| Crystal | Case | Method | Remark | Result |
|---|---|---|---|---|
| gas-phase reaction Ru(EtCp)(dmpd) + Si(OH)4 → Ru(OSi(OH)3)(EtCp) + Hdmpd | second reactant: a molecular model of a silanol, in a model with no Si-H; surface modeled: silica; Hdmpd: 2,4-dimethyl-1,3-pentadiene, dmpd: 2,4-dimethylpentadienyl | ωB97X-D3(BJ) | - | Ru–C interatomic distance for the bond that reacts in the first reactant 2.13 Å; Ru-C Mayer BO (reacting bond, reactant 1) 2.96; Hirshfeld charge of Ru in the first reactant 0.34 e; length of the reacting H–O bond in the second reactant 0.96 Å; H-O Mayer BO (reacting bond, reactant 2) 0.94 |
| amorphous 5:1:6 indium-gallium-zinc oxide | O atom (neighbours Zn at 1.91 Å (which has 4 O), Zn at 1.98 Å (4 O), In at 2.10 Å (4 O); 1.74 Å from the defect) at an O vacancy (charge +2; the missing O was bonded to 2 In and 2 Zn; nearest metals In at 2.2 Å, Zn at 2.2 Å, Zn at 2.2 Å, In at 2.3 Å and Zn at 3.6 Å) | r²SCAN ΔSCF | not checked against measurements; a learned potential made the glass; includes a lasting rearrangement of the glass; without the cell's charged background, about 0.2 eV higher per unit of positive charge | core-electron binding energy shift ΔCEBE of O 1s from the O mean in the defect-free film 0.08 eV |
| antipolar Hf$_{0.5}$Zr$_{0.5}$O$_{2}$ (orthorhombic, Pbca, No. 61) with cation-site occupancies of 12.5% Al and 6.25% Ti and a compensating O-site vacancy fraction of 3.12% | zero stress, one Hf$_{13}$Zr$_{13}$Al$_{4}$Ti$_{2}$O$_{62}$ special quasirandom structure (SQS) | HSE06 on r²SCAN+rVV10 geometries | not checked against measurements; a more distorted form of the stress-free polar phase is lower | energy relative to the polar orthorhombic Pca2_1 phase 23.9 meV per formula unit |
| bare Ru(0001) | reaction Ru(C6H6)(chd) → C12H13Ru* + H* (by C-H scission; Ru(C6H6)(chd) = (benzene)(1,3-cyclohexadiene)ruthenium) at a full inhibitor layer of aniline (bound by aniline → C6H6N* + ½ H2; 1.9 per nm²), less one molecule per cell,, 1.57 nm² cell | r²SCAN+rVV10 | an unconfirmed saddle | d$_{TS}$(C–H), reacting atoms 1.43 Å; d$_{TS}$(H–Ru), reacting atoms 1.73 Å; d$_{TS}$(C–Ru), reacting atoms 2.15 Å |
| non-crystalline In-Ga oxide of metal composition In:Ga = 3:1 | O atom (bonded to 2 In and 2 Ga at 1.91 to 2.42 Å), sample 3, generated by quenching, no defect introduced | LAK on r²SCAN geometries | such values missed their lab check; a learned potential made the glass | ¹⁷O NMR quadrupolar coupling parameter C_Q -3.11 MHz |
| amorphous Si$_{3}$N$_{4}$ with 4.3 NH$_{2}$ and 4.3 NH per 100 Å² of surface | bis(cyclopentadienyl)dihydridomolybdenum adsorbed on a full inhibitor layer of acetylacetone (enol) (bound by Hacac + NH2* → C5H7O2* + NH3; 3.4 per nm²), less one molecule per cell,, 1.16 nm² surface unit cell | transition-state theory on HSE06-D3(BJ)//r²SCAN+rVV10 | not checked against measurements; one patch of a glass that a learned potential made; the slab has a lower form; with estimated vibrations | molecular desorption activation energy from the local Arrhenius slope at 250 °C 0.66 eV; base-10 logarithm of the rate constant for desorption of the intact molecule in s⁻¹ at 150 °C 9.2; base-10 logarithm of the rate constant for desorption of the intact molecule in s⁻¹ at 250 °C 10.7; base-10 logarithm of the rate constant for desorption of the intact molecule in s⁻¹ at 350 °C 11.7 |
| t-phase Hf$_{0.5}$Zr$_{0.5}$O$_{2}$ (P42/nmc) with 6.25% Be (cation-site basis) and 3.12% compensating O vacancies (O-site basis) | zero stress, one Hf$_{15}$Zr$_{15}$Be$_{2}$O$_{62}$ special quasirandom structure (SQS) | r²SCAN+rVV10 | - | unit-cell volume per cation site 32.94 Å^3 |
| CH$_{3}$C(C)CH on Al-terminated γ-TiAl(110) | - | rev-vdW-DF2 | - | q$_{Bader}$(ads) -2.67 e; work function change upon adsorption at one adsorbate per 1.37 nm² -0.30 eV; highest harmonic vibrational frequency of the adsorbate 3026 cm-1 |
| H$_{3}$PO$_{4}$-mediated Si–O cleavage in the Si(OH)$_{3}$-OAs(OH)$_{2}$ model of arsenic-doped oxide in aqueous solution | 3 additional explicit H₂O, etchant at 1 mol L⁻¹, associative reaction path | LC-ωPBE-D3(BJ)/SMD//B3LYP-D4 | this method missed its lab check; in ωB97M-V/SMD it lies below a neighboring minimum, so is no barrier from that side | relative Gibbs energy of TS2 (hydrogen transfer, 25 °C, separated reactants as zero) 54.2 kJ mol⁻¹ |
| the gas-phase dissociative ionization e⁻ + IrCp(CO)(PMe3) → IrCp(PMe3)⁺ + CO + 2 e⁻ | - | ωB97M-V//ωB97X-D3(BJ) | not checked against measurements | E$_{th}$ (thermochemical, 0 K) 8.73 eV |
| (001)-oriented CuCl$_{2}$ surface | reaction Cu(NH3)2* + 2 Cl* → Cu vacancy + CuCl2(NH3)2(g) at a top Cu atom (originally bonded to 4 Cl), surface unit cell of 1.67 nm² | r²SCAN+rVV10 | not checked against measurements; a lower magnetic state may exist; a state may be metastable | energy to desorb the etch product 1.99 eV |
| glassy Ta$_{2}$O$_{5}$ | reaction Ta-O + HF → Ta-F + H-O of one molecule with one Ta-O bond, attack on Ta bonded to 6 O, cleaving one typical 1.9 Å bond to O that links 3 Ta, at 125° and 140° to that bond | r²SCAN on r²SCAN+rVV10 geometries | the same calculation in r2SCAN+rVV10 missed its lab check on reaction energies; a learned potential made the glass; the search is unsure in glasses with a metal; the molecule splits at another bond first; the attacked bond doesn't fully break | energy of the product minus that of the free molecule plus the empty glass 0.63 eV |